Computed values

Calculations on WS2 grown at 1100 °C (anion share 0.5) with Nb at a doping level of 10^19.5 cm⁻³ with VASP (PBEsol) yield a log₁₀ of the hole density in cm⁻³ of 18.99, an acceptor level above the valence band maximum of 0.110 eV, a log₁₀ of the solubility C_sol in cm⁻³ of 20.76 and a dopant chemical potential relative to saturation of -0.813 eV. Calculations on anhydrous lithium hydroxide (P4/nmm, #129) (ion: Li, by: vacancy) with the learned potential PET-MAD (on structures that it relaxed and DFT didn't) yield a MLIP energy barrier for lithium migration via the vacancy mechanism of 0.40 eV and a Li vacancy migration barrier for 3D diffusion (machine-learning potential) of 0.41 eV. With r²SCAN+rVV10, we obtain for HgSrO2 (R-3m, #166) a ρ of 6.69 g cm⁻³, an energy relative to the most stable decomposition products of -131 meV atom⁻¹ and a cohesive energy of 3.97 eV/atom. Calculations on 4H-SiC with aluminum doping of 10^19.95 cm⁻³ for a growth temperature of 2000 °C and an anion share of 1 with HSE06 defect energies in mass action yield a log₁₀ of the hole density in cm⁻³ of 18.85, a log₁₀ of the solubility C_sol in cm⁻³ of 20.08 and a dopant chemical potential relative to saturation of -0.107 eV.